Formula & System & Method & Remark & Bader charge of Ru (ground state) [e] & Bader charge of Ru (with the core hole, counting its charge) [e] \\
\hline
bare Ru(0001) & surface Ru atom (bonded to 9 Ru, and to C and W of the adsorbate; level with the adsorbate-free surface's top heavy atom) beside intact adsorbed W(CO)6, coverage 0.99 per nm² & r2SCAN on r2SCAN+rVV10 geometries & at best metastable, as a reacted form is lower & -0.04 & -0.34 \\